rev-vdW-DF2 predicts that tolbachite (copper(II) chloride) has a Cu-site bond length averaged over the 6 nearest neighbours of 2.517 Å. PBE+D3(BJ) predicts that CuInCl4 in C2/m has a Cu-site bond length averaged over the 6 nearest neighbours of 2.549 Å.